formula & symmetry & case & theory & remark & result \\
\hline
amorphous multicomponent oxide with In, Ga and Zn cations in a mole ratio of 3:2:1 & - & In atom (bonded to 6 O at 2.12 to 2.49 Å) (the higher in coupling of 2 such), undefected host, quenched structure no. 3 & LAK on r2SCAN geometries & such values missed their lab check, which had only other elements; a learned potential made the glass; the sign means little, as η is near 1 & quadrupole coupling C_Q of ¹¹⁵In 218 MHz \\
tetragonal hafnium dioxide & - & Ni-for-Hf substitution (NiHf) & G₀W₀@r2SCAN + r2SCAN relaxation energies & less sure for a partly filled d or f shell; the host's gap may be too narrow; a doubtful quasiparticle; not converged with the cell's size; not checked against measurements & transition level above valence band (+5/+4) 1.27 eV \\
elemental silicon-I & - & Ag substitutional (AgSi), charge +1, spin 1, about Cs symmetry, nucleus: Si with 3 Si at 2.33 to 2.36 Å and 1 Ag at 2.47 Å, 4.12 Å from the atom with the most spin, mean of 2 alike & r2SCAN on HSE06 geometries & the ground state is unsure; the isotropic part lacks core polarization & isotropic ²⁹Si hyperfine coupling a -46.4 MHz; axial ²⁹Si hyperfine coupling b (A∥ = a + 2b) -15.9 MHz \\
Ru(0001), with a quarter layer of O in hcp hollows (2×2) & - & O atom (bonded to C and Hf, and to Ru of the surface) of intact adsorbed Hf(MeCp)2Me(OMe), coverage 0.57 per nm² & r2SCAN ΔSCF on r2SCAN+rVV10 geometries & its lab check passed, but had no case like this; at best metastable, as a reacted form is lower & core-level O 1s binding energy (from the Fermi level, calibrated to one measured line) 530.66 eV \\
β-gallia & C2/m & S-S pair (SO–SO), charge +1, spin 1/2, on the O site with 3 Ga at a mean 1.91 Å and the O site with 3 Ga at a mean 1.91 Å, about Ci symmetry, nucleus: O with 3 Ga at 1.84 to 1.93 Å, 3.15 Å from the atom with the most spin, mean of 2 alike & hybrid DFT (HSE06) & this charge is never the stable one & net p spin on the atom (in its PAW sphere) 0.021 electrons \\
wurtzite ZnO & P63mc & Al on Zn's site next to Li on Zn's site, charge 0, Cs symmetry & RPBE at r2SCAN's lattice & - & mean distance from Al to 4 O neighbours (for the defect's Al) 1.791 Å; mean distance from Li to 3 O neighbours (for the defect's Li) 1.916 Å \\
substitutional S on the O site near the interface of amorphous HfO$_{2}$ on monolayer WS$_{2}$ & - & a-HfO$_{2}$ side, 3.0 Å from interface 1, site with 3 Hf nearest neighbors & HSE06+D3(BJ) & one site in one model; a metastable level; includes a wider rearrangement of the stack; not converged with the cell's size; this method missed its lab check & transition level above valence band of amorphous HfO2 (+3/+2) 1.40 eV; transition level below conduction band of amorphous HfO2 (+3/+2) 4.16 eV \\
Rh(EtCp)(chd) adsorbed on Rh(111) precovered with 7.6 CO per nm² & - & 1.57 nm² cell, chd: 1,3-cyclohexadiene & rev-vdW-DF2 & - & net Bader charge on the adsorbate 0.63 e; work function change on adsorption -1.91 eV; highest harmonic wavenumber of the adsorbate 3128 cm-1 \\
aqueous Si–Si bond cleavage in Si(SiH$_{3}$)$_{3}$-SiH$_{3}$ (a cluster model of silicon) by H2O with the assistance of NH$_{3}$ & - & plus 3 explicit H2O, etchant conc. 1 M, proceeding associatively on a path other than the lowest found & LC-ωPBE-D3(BJ)/SMD//B3LYP-D4 & this method missed its lab check & Gibbs energy barrier at 25 °C (largest rise from the reactants or any minimum reached first) 124.6 kJ/mol \\
iPrOH adsorbed on α-cristobalite SiO2(101) with 4.9 F per nm² & - & 0.61 intact molecules per nm² & rev-vdW-DF2//r2SCAN+rVV10 & not checked against measurements & adsorption energy (negative if bound) -0.44 eV \\
reactant complex of the gas-phase protolysis Rh(EtCp)(chd) + HCOOH → Rh(HCOO)(chd) + EtCpH & - & singlet; EtCpH: 1-ethylcyclopentadiene, chd: 1,3-cyclohexadiene & ωB97X-D3(BJ) & - & entropy at 298 K and 1 bar relative to the separated reactants -156.5 J/(mol K); total Hirshfeld charge on the first reactant's atoms 0.05 e \\
cubic yttrium(III) oxide & - & Hf-Hf pair (HfY–HfY), charge -1, spin 1/2, on the Y site with 6 O at a mean 2.28 Å and the Y site with 6 O at a mean 2.28 Å, about C1 symmetry, nucleus: Y with 6 O at 2.22 to 2.40 Å, 3.8 Å from the atom with the most spin & r2SCAN on HSE06 geometries & - & net spin on the atom (in its Voronoi cell) 0.143 electrons \\
amorphous multicomponent oxide with In, Ga and Zn cations in a mole ratio of 1:1:2 & - & Zn atom (bonded to 4 O; 2.82 Å from the defect) at interstitial H (charge -1; as H on metal; nearest metals Ga at 1.7 Å, Zn at 2.2 Å, In at 2.2 Å, Zn at 2.8 Å and In at 3.1 Å) & DFT (r2SCAN) & not checked against measurements; a learned potential made the glass; usually not the lowest form at this charge; without the cell's charged background, about 0.2 eV higher per unit of positive charge; with the core hole its sign may differ & initial-state Zn 1s binding-energy shift (relative to its element's mean in the defect-free film) -0.51 eV; initial-state Zn 1s binding-energy shift (relative to the same atom without the defect) -0.07 eV \\
amorphous multicomponent oxide with In, Ga and Zn cations in a mole ratio of 2:3:1 & - & O atom (bonded to 1 In, 2 Ga and 1 Zn at 1.88 to 2.32 Å), undefected host, quenched structure no. 8 & r2SCAN with semicore states & such values missed their lab check; a learned potential made the glass & quadrupole coupling C_Q of ¹⁷O 2.37 MHz \\
aqueous complexation of [Zr(OH)$_{2}$(H$_{2}$O)$_{6}$]²⁺ by C$_{2}$H$_{4}$O$_{2}$ yielding [Zr(C$_{2}$H$_{3}$O$_{2}$)(OH)(H$_{2}$O)$_{5}$]²⁺ + 2 H$_{2}$O & - & ligand, in any protonation state: acetate & PBE0-D3(BJ)/SMD//B3LYP-D4 with 12 explicit outer waters & not checked against measurements, and ωB97M-V/SMD's mean absolute error on binding constants is 2.5 log units & log10 of the equilibrium constant at 25 °C 4.6 \\
wurtzite AlN & P63mc & Be on Al's site next to C on N's site, charge +1, spin 1/2, about Cs symmetry, nucleus: Al with 3 N at 1.85 to 1.91 Å and 1 C at 2.23 Å, 2.23 Å from the atom with the most spin, mean of 2 alike & hybrid DFT (HSE06) & this charge is never the stable one; the isotropic part lacks core polarization & isotropic ²⁷Al hyperfine coupling a 55.6 MHz; axial ²⁷Al hyperfine coupling b (A∥ = a + 2b) 10.3 MHz \\